Calculated properties

TmNi2Al3 (space group P6/mmm, #191), (11-20) surface plane, outermost layer Tm3Ni2Al, subsurface 2 Al and, on the other side, outermost layer 2 Al, subsurface Al by DFT-r2SCAN => avg. surface energy γs 1.82 J m⁻², average of the principal surface stresses (mean of both faces, tension positive) 1.1 N/m
2H-tungsten(IV) selenide (space group P63/mmc, #194), S_Se defect, in the growth that favours it most by r2SCAN+rVV10 with HSE06 band edges => formation energy at the VBM for charge state 0 0.04 eV
CaMgGe (space group Pnma, #62), Li_Mg defect by DD-RSH-CAM => charge-state transition level (0/1-) referenced to the VBM 0.00 eV, charge-state transition level (0/1-) under the CBM 0.19 eV
chalcopyrite silver gallium ditelluride, Ga_Ag defect by r2SCAN+rVV10 with HSE06 band edges (remark: further charges may be stable) => zero-phonon line for electron capture in charge state +1 0.64 eV, relaxation energy E_rel (electron capture, initial charge +1) 0.55 eV